{"compound": "trigonal Hf3Co2Ga4", "space_group": "P3, trigonal", "method": "DFT (LDA)", "average DOS within approximately ±0.4 eV of the Fermi level [states/eV per atom]": 0.523}
{"compound": "tetragonal SrPtCuGa2", "space_group": "P4/nmm, tetragonal", "system": "Zn_{Ga} defect (5-fold site), 25% Zn substitution", "method": "WC", "average DOS within approximately ±0.4 eV of the Fermi level [states/eV per atom]": 0.455}
{"compound": "triclinic iron(II) pyroborate", "space_group": "P-1, triclinic", "system": "Ge_{B} defect (site 1 of 2), 1 out of 8", "method": "WC", "average DOS within approximately ±0.4 eV of the Fermi level [states/eV per atom]": 0.299, "degree of spin polarisation around EF [%]": -94.46, "total spin moment ms of the cell [μB]": 32.99, "largest local spin magnetic moment μ_spin [μB]": 3.614}
{"compound": "In2Al", "space_group": "Fddd", "system": "neutral Al-on-In antisite (13-fold site), 36-atom cell", "method": "r²SCAN+D3(BJ)-ATM+SOC", "average DOS within approximately ±0.4 eV of the Fermi level [states/eV per atom]": 0.426}
{"compound": "δ′-Ti2N", "space_group": "I41/amd", "system": "Si substituting for Ti, 5% Si", "method": "hybrid DFT (HSE06)", "average DOS within approximately ±0.4 eV of the Fermi level [states/eV per atom]": 0.312}
{"compound": "Pd3Ni3GeSi5", "space_group": "P4mm", "method": "rev-vdW-DF2", "average DOS within approximately ±0.4 eV of the Fermi level [states/eV per atom]": 0.311}
{"compound": "BaCu2Si", "space_group": "R-3m", "method": "DFT (r2SCAN)", "average DOS within approximately ±0.4 eV of the Fermi level [states/eV per atom]": 0.406}
{"compound": "tetragonal LaY4Al5", "space_group": "P4/mmm, tetragonal", "method": "HISS", "average DOS within approximately ±0.4 eV of the Fermi level [states/eV per atom]": 0.328}
{"compound": "monoclinic CoNi7Ge4", "space_group": "Pm, monoclinic", "system": "neutral Vac_{Ni} defect (site 5 of 7), 24-site supercell", "method": "DFT (r2SCAN)", "average DOS within approximately ±0.4 eV of the Fermi level [states/eV per atom]": 0.472}
{"compound": "monoclinic IrAu2Zn5", "space_group": "C2/m, monoclinic", "system": "neutral Ir_{Zn} defect (next to 4 Ir and 8 Zn), 32-site supercell", "method": "hybrid DFT (HSE06)", "average DOS within approximately ±0.4 eV of the Fermi level [states/eV per atom]": 0.207}
{"compound": "monoclinic Sc3Cu4Si4", "space_group": "C2/m, monoclinic", "system": "Pb_{Si} defect (3-fold site), 1 out of 12", "method": "OFR2", "average DOS within approximately ±0.4 eV of the Fermi level [states/eV per atom]": 0.258}
{"compound": "orthorhombic Ag3BiSe4", "space_group": "Pmn2_1, orthorhombic", "system": "Cl_{Se} defect (site 1 of 3), 1 out of 16", "method": "OFR2", "average DOS within approximately ±0.4 eV of the Fermi level [states/eV per atom]": 0.548}
{"compound": "monoclinic LaPdIn4", "space_group": "P2_1/m, monoclinic", "system": "Cd_{In} defect (6-fold site), 1 out of 16", "method": "HSE12s", "average DOS within approximately ±0.4 eV of the Fermi level [states/eV per atom]": 0.295}
{"compound": "TaNbW2Se8", "space_group": "P3m1", "method": "DFT (LDA)", "average DOS within approximately ±0.4 eV of the Fermi level [states/eV per atom]": 0.388}
{"compound": "cubic Fr2CuF6", "space_group": "Fm-3m, cubic", "method": "r²SCAN-L", "average DOS within approximately ±0.4 eV of the Fermi level [states/eV per atom]": 0.317, "degree of spin polarisation around EF [%]": 96.95, "largest local spin magnetic moment μ_spin [μB]": 0.511}
{"compound": "tetragonal Ta2Se", "space_group": "P4/nmm, tetragonal", "system": "Cl_{Se} defect, 1 out of 8", "method": "SCAN+rVV10", "average DOS within approximately ±0.4 eV of the Fermi level [states/eV per atom]": 0.588}
{"compound": "tetragonal FePd9Ag2", "space_group": "P4/mmm, tetragonal", "system": "neutral Ag_{Pd} defect (site 1 of 4), 24-site supercell", "method": "MS0", "average DOS within approximately ±0.4 eV of the Fermi level [states/eV per atom]": 0.776, "degree of spin polarisation around EF [%]": -25.26, "total spin moment ms of the cell [μB]": 11.29, "largest local spin magnetic moment μ_spin [μB]": 3.462}
{"compound": "orthorhombic Co3NiCu3", "space_group": "Fmm2, orthorhombic", "method": "N12", "average DOS within approximately ±0.4 eV of the Fermi level [states/eV per atom]": 0.948, "degree of spin polarisation around EF [%]": -56.87, "largest local spin magnetic moment μ_spin [μB]": 1.510}
{"compound": "trigonal HgGeTe", "space_group": "P3m1, trigonal", "system": "neutral Vac_{Ge} defect, 27-site supercell", "method": "r²SCAN-L", "average DOS within approximately ±0.4 eV of the Fermi level [states/eV per atom]": 0.284}
{"compound": "orthorhombic LaAuSi", "space_group": "Cmcm, orthorhombic", "method": "HISS", "average DOS within approximately ±0.4 eV of the Fermi level [states/eV per atom]": 0.343}
{"compound": "hexagonal Mg3YZn3", "space_group": "P6_3/m, hexagonal", "method": "DFT (r2SCAN)", "average DOS within approximately ±0.4 eV of the Fermi level [states/eV per atom]": 0.352}
{"compound": "monoclinic TaTiNb5V5", "space_group": "P2/m, monoclinic", "method": "DFT (r2SCAN)", "average DOS within approximately ±0.4 eV of the Fermi level [states/eV per atom]": 1.444}
{"compound": "Hf2Pt9Sb", "space_group": "P4/mmm", "system": "neutral Pt vacancy (site 1 of 4), 24-atom cell", "method": "DFT (r2SCAN)", "average DOS within approximately ±0.4 eV of the Fermi level [states/eV per atom]": 0.364}
{"compound": "rhombohedral tin sesquiselenide", "space_group": "R-3m, rhombohedral", "method": "r²SCAN+D3(BJ)", "average DOS within approximately ±0.4 eV of the Fermi level [states/eV per atom]": 0.390}